DFT results

* Pt$_{5}$FeAs (space group P4/mmm, tetragonal): r2SCAN avg. Bader charge (Fe) 1.11 e, avg. Bader charge (Pt) -0.30 e, avg. Bader charge (As) 0.40 e
* ReNaF$_{8}$ (space group P4/nmm, tetragonal): r2SCAN avg. Bader charge (Na) 0.95 e, avg. Bader charge (Re) 3.54 e, avg. Bader charge (F) -0.56 e
* RuSc$_{3}$Na$_{3}$O$_{8}$ (space group R$\bar{3}$m, rhombohedral): r2SCAN avg. Bader charge (Na) 0.87 e, avg. Bader charge (Sc) 2.06 e, avg. Bader charge (Ru) 1.75 e, avg. Bader charge (O) -1.32 e
* GaCr$_{2}$Mo (space group Ama2, orthorhombic): r2SCAN avg. Bader charge (Mo) -0.17 e, avg. Bader charge (Cr) 0.35 e, avg. Bader charge (Ga) -0.53 e